First-principles data

ScTiNi (P-62m) by DFT (r2SCAN) → density of states N(E) averaged over approximately E_F ± 0.4 eV 0.773 states/eV per atom
MoCoGa (I4mm), neutral Mo on the Ga site (Mo_Ga), 27-atom cell by HISS → density of states N(E) averaged over approximately E_F ± 0.4 eV 0.310 states/eV per atom, spin polarization ratio near the Fermi energy -28.45 %, max. atomic spin moment m_s 1.802 μB
TaNb₃Zn₄ (I4mm) by r2SCAN+D3(BJ)+SOC → density of states N(E) averaged over approximately E_F ± 0.4 eV 0.780 states/eV per atom, enthalpy of mixing ΔH_mix from the P4/nmm end members TaZn and NbZn 0.668 meV/atom
Pd₅HgAs (P4/mmm) by optB88-vdW → density of states N(E) averaged over approximately E_F ± 0.4 eV 0.434 states/eV per atom
Hf₄Zr₃Ti (Pmn2₁), Sc substitutional on Zr (Sc_Zr) (site 1 of 2), 1 in 12 by DFT-PBEsol → density of states N(E) averaged over approximately E_F ± 0.4 eV 1.057 states/eV per atom
Ba₄Ag₂O (P2₁/m) by DFT-PBEsol → density of states N(E) averaged over approximately E_F ± 0.4 eV 0.711 states/eV per atom
BaPdSnSi2 (I4mm), Ni substituting for Pd, 1 in 5 by hybrid DFT (HSE06) → density of states N(E) averaged over approximately E_F ± 0.4 eV 0.293 states/eV per atom
phi-AgIn₂, Na substitutional on Ag (Na_Ag), 12.5% Na by TM → density of states N(E) averaged over approximately E_F ± 0.4 eV 0.390 states/eV per atom
V₂W₂B₃C (Cm) by DFT-PBEsol → density of states N(E) averaged over approximately E_F ± 0.4 eV 0.464 states/eV per atom
Hf₃TiN (Pm3̄m) by MS-B86bl → density of states N(E) averaged over approximately E_F ± 0.4 eV 0.888 states/eV per atom
La₂PtZn₃Ga₄ (P4̄m2), neutral Zn on the La site (Zn_La), 30-atom cell by hybrid DFT (HSE06) → density of states N(E) averaged over approximately E_F ± 0.4 eV 0.343 states/eV per atom
Ca2Ag5Zn5 (Pmmm) by DFT (r2SCAN) → density of states N(E) averaged over approximately E_F ± 0.4 eV 0.412 states/eV per atom
HfTi5N6 (P4/mmm) by DFT (r2SCAN) → density of states N(E) averaged over approximately E_F ± 0.4 eV 0.406 states/eV per atom
Co₂Ni₂GeSi₃ (Pm) by DFT-PBEsol → density of states N(E) averaged over approximately E_F ± 0.4 eV 0.361 states/eV per atom
A15 V₃Ni, Bi substitutional on vanadium (Bi_V), 1 in 24 by DFT (r2SCAN) → density of states N(E) averaged over approximately E_F ± 0.4 eV 1.180 states/eV per atom
HfWTi₂O₈ (C2), neutral Hf on the Ti site (Hf_Ti), 36-atom cell by DFT (r2SCAN) → density of states N(E) averaged over approximately E_F ± 0.4 eV 0.300 states/eV per atom, spin polarization ratio near the Fermi energy 85.55 %, total magnetic moment per cell 5.971 μB, max. atomic spin moment m_s 0.765 μB
TiCrAlC (P6̄m2), neutral Al vacancy (V_Al) (next to 6 Al and 6 Cr), 32-atom cell by hybrid DFT (HSE06) → density of states N(E) averaged over approximately E_F ± 0.4 eV 0.241 states/eV per atom, spin polarization ratio near the Fermi energy -4.78 %, total magnetic moment per cell 16.23 μB, max. atomic spin moment m_s 2.315 μB
BaPd₂P₂ (Cmme), Ni substitutional on Pd (Ni_Pd) (4-fold site), 1 in 12 by vdW-DF → density of states N(E) averaged over approximately E_F ± 0.4 eV 0.529 states/eV per atom
HfZrTa2Nb2 (Cm) by DFT (r2SCAN) → density of states N(E) averaged over approximately E_F ± 0.4 eV 1.228 states/eV per atom, enthalpy of mixing ΔH_mix from the P3m1 end members HfTaNb and ZrTaNb 0.222 meV/atom
MgLa₂ (Fmmm) by TM → density of states N(E) averaged over approximately E_F ± 0.4 eV 1.202 states/eV per atom
CaPd₂GeSi (I4mm), Al substitutional on Si (Al_Si), 1 in 5 by r2SCAN+SOC → density of states N(E) averaged over approximately E_F ± 0.4 eV 0.490 states/eV per atom
ruthenium (Ru), substitutional Ag dopant (Ag_Ru), 2.78% Ag by DFT (r2SCAN) → density of states N(E) averaged over approximately E_F ± 0.4 eV 0.773 states/eV per atom
Ti₄Ag₄Cu₄Al₃Ga (P4̄3m) by DFT (r2SCAN) → density of states N(E) averaged over approximately E_F ± 0.4 eV 0.506 states/eV per atom, enthalpy of mixing ΔH_mix from the F4̄3m end members TiAgCuAl and TiAgCuGa -0.131 meV/atom
Ba2PtZn2 (C2/m), Pd substituting for Pt, 1 in 6 by DFT (r2SCAN) → density of states N(E) averaged over approximately E_F ± 0.4 eV 0.625 states/eV per atom
TaW₃N₄ (C2) by TM → density of states N(E) averaged over approximately E_F ± 0.4 eV 0.355 states/eV per atom
Ge6SiC (R3m), neutral Ge vacancy (site 1 of 6), 32-atom cell by hybrid DFT (HSE06) → density of states N(E) averaged over approximately E_F ± 0.4 eV 0.159 states/eV per atom
cubic niobium-tin by BEEF-vdW → density of states N(E) averaged over approximately E_F ± 0.4 eV 1.192 states/eV per atom
MgZrPt₂ (Cmcm) by DFT (r2SCAN) → density of states N(E) averaged over approximately E_F ± 0.4 eV 0.522 states/eV per atom
NiIn₆Bi₂ (P31m) by AM05 → density of states N(E) averaged over approximately E_F ± 0.4 eV 0.468 states/eV per atom
Zr₂NiSi₂ (C2/m), Ge substitutional on Si (Ge_Si) (4-fold site), 1 in 12 by DFT (LDA) → density of states N(E) averaged over approximately E_F ± 0.4 eV 0.554 states/eV per atom
AlGa (R-3m), neutral Al vacancy, under -1.5% of biaxial strain in the (0001) plane ({111} on the underlying cubic axes), 32-atom cell by hybrid DFT (HSE06) (remark: doubtful) → density of states N(E) averaged over approximately E_F ± 0.4 eV 0.294 states/eV per atom
Fe₅Co (P4/mmm), neutral Fe on the Co site (Fe_Co), 24-atom cell by DFT (r2SCAN) → density of states N(E) averaged over approximately E_F ± 0.4 eV 0.569 states/eV per atom, spin polarization ratio near the Fermi energy -33.17 %, total magnetic moment per cell 59.54 μB, max. atomic spin moment m_s 2.794 μB